First-principles data

Tl₆PoO₁₂ (space group #148) | r²SCAN | Tl 6s electron count per atom (filled states) 0.8 | barycentre of the filled part of the Tl 6s band referenced to the Fermi energy -5.01 eV | Tl 6p electron count per atom (filled states) 0.7 | barycentre of the filled part of the Tl 6p band referenced to the Fermi energy -2.68 eV | Po 6p electron count per atom (filled states) 1.4 | barycentre of the filled part of the Po 6p band referenced to the Fermi energy -4.38 eV
Pd₅Au₅Zn₂ (space group #12) | r²SCAN | Pd 4d electron count per atom (filled states) 9.5 | barycentre of the filled part of the Pd 4d band referenced to the Fermi energy -2.37 eV | Au 5d electron count per atom (filled states) 9.7 | barycentre of the filled part of the Au 5d band referenced to the Fermi energy -4.32 eV | Zn 3d electron count per atom (filled states) 10 | barycentre of the filled part of the Zn 3d band referenced to the Fermi energy -7.37 eV